Formula	Theory	Remark	Reaction energy (electronic) [eV]	Gibbs reaction energy at 200 °C, all gases at 1 bar each [eV]	Gibbs reaction energy at 300 °C, all gases at 1 bar each [eV]	Gibbs reaction energy at 400 °C, all gases at 1 bar each [eV]
the reaction [RuCl2(CO)3]2(g) + 5/2 Si2H6(g) → Ru2Si3(s) + 2 SiCl2(g) + 6 CO(g) + 15/2 H2(g)	RPBE//rev-vdW-DF2	this method missed its lab check, putting depositions too far uphill	1.83	-6.32	-7.85	-9.37